formula; space group; method; calculated energy band gap [eV]
Cs₁₂Ag₆Bi₅AuCl₃₆; #2; HSEsol; 1.04